At the HSE06 (partly with r²SCAN force constants) + T-matrix level, interstitial C in wurtzite ZnO (space group P63mc) (charge +1, 1 unpaired electron) (remark: not checked against measurements; the defect's scattering is probably a little low; a charged defect's resonance can depend on the cell's size; leaves out scattering by the defect's spin or reorientation; from a small supercell, whose images affect the defect strongly; rough, as an atom is too loosely held to be harmonic) shows a lowest resonant phonon-scattering frequency (sharp or broad, from the scattering phase shifts) of 2.2 THz.
According to PBEsol (partly with r²SCAN force constants) + T-matrix, a Na interstitial defect in w-AlN (net charge +1 e) (remark: not checked against measurements; the defect's scattering is probably a little low; a charged defect's resonance can depend on the cell's size) has a lowest resonant phonon-scattering frequency (sharp or broad, from the scattering phase shifts) of 6.7 THz.
According to r²SCAN + T-matrix, a K dopant on a Si site in 4H-SiC (4H structure, k site of the Si sublattice, defect charge +1, 2 unpaired spins) (remark: not checked against measurements; the defect's scattering is probably a little low; a charged defect's resonance can depend on the cell's size; leaves out scattering by the defect's spin or reorientation) has a lowest resonant phonon-scattering frequency (sharp or broad, from the scattering phase shifts) of 4.5 THz.
According to HSE06 (partly with r²SCAN force constants) + T-matrix, a Mg dopant on an In site in w-InN (net charge -1 e) (remark: not checked against measurements; the defect's scattering is probably a little low; a charged defect's resonance can depend on the cell's size) has a lowest resonant phonon-scattering frequency (sharp or broad, from the scattering phase shifts) of 5.1 THz.
At the HSE06 (partly with r²SCAN force constants) + T-matrix level, substitutional Na in diamond (C) (uncharged, 3 unpaired e⁻) (remark: not checked against measurements; leaves out scattering by the defect's spin or reorientation; from a small supercell, whose images affect the defect strongly; rough, as an atom is too loosely held to be harmonic) shows a lowest resonant phonon-scattering frequency (sharp or broad, from the scattering phase shifts) of 2.4 THz.
According to r²SCAN + T-matrix, a H dopant on a N site in cubic BN (neutral, H relaxed off-center) (remark: not checked against measurements) has a lowest resonant phonon-scattering frequency (sharp or broad, from the scattering phase shifts) of 10 THz.
According to r²SCAN + T-matrix, a H dopant on an As site in cubic BAs (space group No. 216) (neutral, H relaxed off-center) (remark: not checked against measurements) has a lowest resonant phonon-scattering frequency (sharp or broad, from the scattering phase shifts) of 7.8 THz.
According to r²SCAN + T-matrix, a H dopant on a P site in zinc-blende InP (charge q = 0, off-site relaxation of H, quasi-interstitial beside the vacant site) (remark: not checked against measurements) has a lowest resonant phonon-scattering frequency (sharp or broad, from the scattering phase shifts) of 1.5 THz.
At the HSE06 (partly with r²SCAN force constants) + T-matrix level, C on As's site in zinc-blende GaAs (space group F-43m) (charge -1) (remark: not checked against measurements; the defect's scattering is probably a little low; a charged defect's resonance can depend on the cell's size) shows a lowest resonant phonon-scattering frequency (sharp or broad, from the scattering phase shifts) of 3.5 THz.
At the r²SCAN + T-matrix level, a Sb dopant on a Zn site in rhombohedral ZnInGaO4 (space group No. 160) (ordered model, q = +1) (remark: not checked against measurements; the defect's scattering is probably a little low; a charged defect's resonance can depend on the cell's size; the real, disordered material conducts heat much less well) shows a lowest resonant phonon-scattering frequency (sharp or broad, from the scattering phase shifts) of 1.3 THz.
At the PBEsol (partly with r²SCAN force constants) + T-matrix level, a Sc dopant on a Mg site in rock-salt MgO (net charge +1 e) (remark: not checked against measurements; the defect's scattering is probably a little low; a charged defect's resonance can depend on the cell's size) shows a lowest resonant phonon-scattering frequency (sharp or broad, from the scattering phase shifts) of 11 THz.
At the PBEsol (partly with r²SCAN force constants) + T-matrix level, a P dopant on a Se site in zinc-blende ZnSe (space group No. 216) (net charge -1 e) (remark: not checked against measurements; the defect's scattering is probably a little low; a charged defect's resonance can depend on the cell's size) shows a lowest resonant phonon-scattering frequency (sharp or broad, from the scattering phase shifts) of 2.8 THz.
At the r²SCAN + T-matrix level, a Si dopant on a Be site in wurtzite BeO (net charge +2 e) (remark: not checked against measurements; the defect's scattering is probably a little low; a charged defect's resonance can depend on the cell's size) shows a lowest resonant phonon-scattering frequency (sharp or broad, from the scattering phase shifts) of 9.7 THz.
At the r²SCAN + T-matrix level, a Fe dopant on an In site in bixbyite In2O3 (indium site with S6 site symmetry, charge +1, 4 unpaired electrons) (remark: not checked against measurements; the defect's scattering is probably a little low; a charged defect's resonance can depend on the cell's size; leaves out scattering by the defect's spin or reorientation; the change in the bonds probably reaches beyond the atoms calculated) shows a lowest resonant phonon-scattering frequency (sharp or broad, from the scattering phase shifts) of 3.8 THz.
According to HSE06 (partly with r²SCAN force constants) + T-matrix, a Mo dopant on an Al site in α-Al2O3 (uncharged, 3 unpaired e⁻) (remark: not checked against measurements; leaves out scattering by the defect's spin or reorientation) has a lowest resonant phonon-scattering frequency (sharp or broad, from the scattering phase shifts) of 5.8 THz.
At the r²SCAN + T-matrix level, substitutional In in c-Si (net charge -1 e) (remark: not checked against measurements) shows a lowest resonant phonon-scattering frequency (sharp or broad, from the scattering phase shifts) of 2.5 THz.